Calculated properties

1. CaRuGa2 [R-3m, rhombohedral]: r2SCAN mean atomic volume 20 Å³ per atom
2. Ni2AgCu5 [Pmm2, orthorhombic]: SevenNet-0 (machine-learned potential) mean atomic volume 12 Å³ per atom
3. Sc3AlSe4Te2 [C2]: r2SCAN mean atomic volume 26 Å³ per atom
4. Pd3Ni [P63/mmc]: PBEsol mean atomic volume 14 Å³ per atom
5. FeIr3Ga2 [P4/mmm, tetragonal]: PET-OMat-S (machine-learned potential) mean atomic volume 14 Å³ per atom
6. ZnInN [P4/nmm, tetragonal]: r2SCAN mean atomic volume 15 Å³ per atom
7. Ti2Cu [Fmmm, orthorhombic]: PBEsol mean atomic volume 15 Å³ per atom
8. UWC2 [Pnma, orthorhombic]: PET-OMat-S (machine-learned potential) mean atomic volume 13 Å³ per atom
9. Mn4AlGa3Ge4 [I4mm]: PET-OMat-S (machine-learned potential) mean atomic volume 15 Å³ per atom
10. CdHgTe2 [Fdd2]: PET-OMat-S (machine-learned potential) mean atomic volume 37 Å³ per atom
11. Mg2YPd4Al [R-3m, rhombohedral]: r2SCAN mean atomic volume 17 Å³ per atom
12. ScCo2Ga3 [Cmcm, orthorhombic]: WC mean atomic volume 15 Å³ per atom